crystal & symmetry & case & functional & V/N [Å3/atom] \\
\hline
Ni3Pd3FeMn & P-4m2 & under biaxial strain of -1.6% in the (100) plane & DFT-PBEsol & 12.4 \\